formula	symmetry	method	result
KHS	P21/m	HSE12	cell volume per atom 23.6 A^3/atom
Lu₂NiZn	Fm3̄m	PBEsol	bulk modulus B 90 GPa